Computed values

rock-salt NpS by hybrid DFT (HSE06) -> magnetic moment 1.88 μB/atom
Fe3Al2B2 [Cmmm], (110) surface, 8.5 Å film by hybrid DFT (HSE06) -> magnetic moment 0.87 μB/atom
(10-10)-oriented CoPt2Ni3 surface [P-3m1], 6.8 Å film by DFT (PBEsol) -> magnetic moment 0.79 μB/atom
MnS5F [P1], 2D form, 2 layers by hybrid DFT (HSE06) -> magnetic moment 0.51 μB/atom
Fe10Si, (100) film, about 10 Å thick, with Ni for the outermost Fe by DFT (PBEsol) -> magnetic moment 1.98 μB/atom
DyNiSb2 [P4/nmm] by LDA+U -> magnetic moment 1.27 μB/atom
Fe2CoAl [F-43m] by HISS -> magnetic moment 1.74 μB/atom
(100)-oriented CuNiO2 surface [C2/m], 7.2 Å film by TASK -> magnetic moment 0.66 μB/atom